When a Ga atom (bonded to 4 O at 1.83 to 1.90 Å) in amorphous Ga2O3 (pristine, quenched model 6) is calculated with r²SCAN with semicore states (remark: such values missed their lab check; a learned potential made the glass), the quadrupole coupling C_Q of ⁷¹Ga is 17.3 MHz. We ran harmonic transition-state theory on rev-vdW-DF2 on the reaction CH3CH2OH* → CH2CH2OH* + H* on Ru(0001) precovered with 1.3 hfac per nm² (1.59 nm² cell, hfac: hexafluoroacetylacetonate) (remark: this method missed its lab check on clean surfaces' barriers) and found that its log10 of the forward rate constant in s⁻¹ (200 °C) is 5.4, its log10 of the forward rate constant in s⁻¹ (300 °C) is 6.6, its log10 of the forward rate constant in s⁻¹ (400 °C) is 7.5 and its log10 of the backward rate constant in s⁻¹ (300 °C, per site at unit coverages) is 5.4. When the etch step Br2(g) → Br (on 1 Hf and 1 O) + Br (on 1 Hf) (Br2 breaking its Br-Br bond) on bare amorphous HfO2 (1.19 nm² cell) is calculated with RPBE//r²SCAN+rVV10 (remark: not checked against measurements; one patch of a glass that a learned potential made), the reaction energy (from the separated reactants to the product) is 0.16 eV and the energy of the same dissociation (from the separated reactants to its lowest product found, which may be bonded otherwise than in the equation) is -0.42 eV. When an Al atom (in AlCl2; bonded to 2 Cl, and to 2 O of the surface) of reacted AlCl3 (split into AlCl2 (on O) and CH3Cl (with CH3 from the slab, with no bond to the surface)) on (101) facet of SiO2 in the α-cristobalite phase capped with 4.9 OCH3 per nm² (surface coverage 0.61 nm⁻²) is calculated with r²SCAN ΔSCF on r²SCAN+rVV10 geometries (remark: its lab check passed, but had no case like this; its calibration, in a metal, may not carry over; other products may be lower), the core-level Al 2p3/2 binding energy (from the vacuum level of the adsorbate-free surface, calibrated to one measured line) is 79.80 eV. When the reaction WOCl4* → WCl4* + O* on Si-terminated tetragonal WSi2(112) precovered with 3.2 N(CH3)2 per nm² (1.24 nm² cell) is calculated with harmonic transition-state theory on r²SCAN+rVV10//rev-vdW-DF2 (remark: the same calculation in rev-vdW-DF2 missed its lab check on clean surfaces' barriers; the barrier may be far too high, as the path may not begin at the reactant's lowest pose; the surface itself rearranges; the path may rise further; only an estimate, as no saddle converged; may be too fast, as any rise to the separated fragments isn't counted), the log10 of the forward rate constant in s⁻¹ (200 °C) is -2.9, the log10 of the forward rate constant in s⁻¹ (300 °C) is -0.1 and the log10 of the forward rate constant in s⁻¹ (400 °C) is 1.9. We ran r²SCAN+rVV10 on an O vacancy near the interface of amorphous SiO2 on rutile SnO2(101) (1.9 Å into the rutile SnO2 from interface 1, total charge 0, reaction: the O vacancy + H2 → 2 H on its cations) (remark: one path at one site in one model; the H2 is bound to the site; not checked against measurements) and found that its energy of the initial state relative to the neutral site alone and H2 in the gas is 1.24 eV, its energy of the transition state relative to the neutral site alone and H2 in the gas is 1.36 eV and its energy of the final state relative to the neutral site alone and H2 in the gas is -0.13 eV. We ran HSE06 on a germanium vacancy (V_Ge) near the interface of SiO2 with (001)-oriented Si0.5Ge0.5 biaxially strained to match silicon (at a depth of 4.9 Å in the Si0.5Ge0.5 from interface 1, with 2 Ge + 2 Si as nearest neighbors) (remark: one site in one model) and found that its net spin moment (charge state +1) is 1 μB, its shortest distance across the vacancy, Si-Ge (charge state +1) is 3.07 Å and its largest Hirshfeld spin of one atom, on Si (charge state +1) is 0.50 μB. When a single Na adatom on graphene is calculated with transition-state theory on rev-vdW-DF2 with r²SCAN+rVV10's prefactor (remark: the same calculation in r2SCAN+rVV10 missed its lab check on barriers; only a scale, as the barrier is under 3 kT), the rate per path of hopping in the easiest direction (25 °C) is 4.2e+11 s⁻¹, the rate per path of hopping in the easiest direction (100 °C) is 7.5e+11 s⁻¹, the rate per path of hopping in the easiest direction (250 °C) is 1.5e+12 s⁻¹ and the rate per path of hopping in the easiest direction (400 °C) is 2.1e+12 s⁻¹.